Simulation summary

trigonal BaPtTeO$_{6}$ in P312 by DFT (PBEsol) -> low-frequency dielectric constant 9.9
cubic AlGa$_{3}$N$_{4}$ in P-43m by PBE0 (remark: doubtful: it includes the strain energy of another functional's geometry) -> energy of mixing ΔE$_{mix}$ (reference states: GaN and AlN, both in space group F-43m) 0.755 meV atom⁻¹